Simulation summary

Formula; Symmetry; Theory; Result
NbCrPd6; #123; r2SCAN; "⟨V_Bader⟩(Nb) 12.5 Å3; ⟨V_Bader⟩(Cr) 11.3 Å3; ⟨V_Bader⟩(Pd) 16.2 Å3"
Pd2PtZn5; #139; r2SCAN; worst-axis ρ0λ 13.5 ×10⁻¹⁶ Ω m²